Simulation summary

At the BEEF-vdW level, Ag2HgS3SeSn (Cm) (uniaxial [010] strain of +2%) (remark: without LO-TO splitting) shows a highest zone-center phonon of 299 cm-1. At the MACE-MPA-0 (machine-learned potential) level, In2Al4P3Sb3 (P3m1) (-3% biaxial strain in the (11-20) plane) (remark: without LO-TO splitting) shows a highest zone-center phonon of 430 cm-1. At the PET-OMat-S (machine-learned potential) level, AlGe5Ni4Ru2 (I4/mmm) (remark: without LO-TO splitting) shows a highest zone-center phonon of 289 cm-1. At the DFT-HSE06 level, BaCa2OP2Sr (I4mm) (uniaxial [001] strain of +0.5%) (remark: without LO-TO splitting) shows a highest zone-center phonon of 382 cm-1.